At the TASK on r2SCAN geometries level, AlAs (F-43m) at 6.25% Zn occupancy of the Al site (1.4×10²¹ Zn atoms per cm³) (periodic array of neutral dopants, at the undoped r2SCAN lattice, no spin-orbit coupling) (remark: the same calculation in HSE06 missed its lab check) shows an optical effective mass (undoped host with as many holes in rigid bands) of 0.575 m_e and a unscreened plasma energy (undoped host with as many holes in rigid bands) of 1.81 eV.
At the HSE06 on r2SCAN geometries level, SiGe (F-43m) with Be on 6.25% of the Si sites (1.5×10²¹ cm⁻³) (ordered alloy, periodic array of neutral dopants, at the undoped r2SCAN lattice, no spin-orbit coupling) (remark: this method missed its lab check) shows an optical effective mass (undoped host with as many holes in rigid bands) of 0.388 m_e and a unscreened plasma energy (undoped host with as many holes in rigid bands) of 3.23 eV.